Calculated properties

Within DFT-LDA, In2KCl3 in Immm is found to have an electron effective mass of 0.47 m_e.
Within DFT (PBEsol), Mo2TlScO8 in P-3m1 (+2.4% strain along [0001], no Poisson relaxation) (remark: doubtful) is found to have an electron effective mass of 1.33 m_e.
GeSiO4 in F-43m was studied in SCAN, where its electron effective mass equals 0.48 m_e.
Within GFN1-xTB (tight binding), AlB3N4 in Imm2 (under 2 GPa pressure) is found to have an electron effective mass of 0.85 m_e.
α-SnSe in Pnma (+2.4% biaxial strain in the (100) plane, other dimensions held) was studied in GLLB-SC, where its electron effective mass equals 0.21 m_e.
Sr2HfTiO6 in Fm-3m (+0.8% biaxial strain in the (001) plane) was studied in DFT (PBEsol), where its electron effective mass equals 0.61 m_e.
Within DFT (PBE), Al5B2P7 in Imm2 (-1.5% isotropic strain within the (001) plane) is found to have an electron effective mass of 0.38 m_e.
cubic PbCsCl3 was studied in SCAN, where its electron effective mass equals 0.27 m_e.
Within DFT (PBE), HfSi4C5 in P3m1 is found to have an electron effective mass of 0.51 m_e.
Within MS2, VTaO5 in P2/m (constrained to the TaNbO5 lattice) (remark: doubtful: the gap is so narrow that the bands may be inverted) is found to have an electron effective mass of 0.75 m_e.
TiO2-II (uniaxial strain ∥ [010]: -1%) was studied in DFT (PBEsol) (remark: doubtful), where its electron effective mass equals 1.95 m_e. Experiment gives unstrained TiO2 (anatase, I41/amd) an electron mass of 1 m_e (approximate).
Within DFT-LDA, Al4PAs2Sb in P3m1 (remark: doubtful) is found to have an electron effective mass of 0.21 m_e.
Cs2TeBr3I3 in R3m was studied in DFT (PBEsol) (remark: doubtful), where its electron effective mass equals 0.33 m_e.
Within DFT (PBE), ZrHfSr2O6 in Pmm2 is found to have an electron effective mass of 0.57 m_e.
Within DFT (r2SCAN), LaKGeO4 in P4/nmm is found to have an electron effective mass of 0.39 m_e.
Al2LuScO6 in I-42m was studied in DFT (r2SCAN), where its electron effective mass equals 1.29 m_e.
AlCu2ScO4 in P-3m1 was studied in DFT (PBE), where its electron effective mass equals 0.59 m_e.
LiTaO3 in R-3c (at 4 GPa) was studied in DFT (PBE) (remark: doubtful), where its electron effective mass equals 0.65 m_e.
TlBiSe2 in R-3m was studied in GLLB-SC, where its electron effective mass equals 0.15 m_e.
GaInY2O6 in P-6m2 (-1% isotropic strain within the (0001) plane) was studied in DFT (PBEsol), where its electron effective mass equals 0.37 m_e.
AlLiS2 in P3m1 was studied in DFT (PBEsol), where its electron effective mass equals 0.26 m_e.
Within DFT-LDA, rutile GeO2 (uniaxial strain ∥ [001]: -1%) is found to have an electron effective mass of 0.25 m_e.
Cs6OCl4 in R-3c was studied in DFT (PBEsol), where its electron effective mass equals 0.39 m_e.
wurtzite MgO in P63mc was studied in PBE+D3(BJ)-ATM, where its electron effective mass equals 0.34 m_e.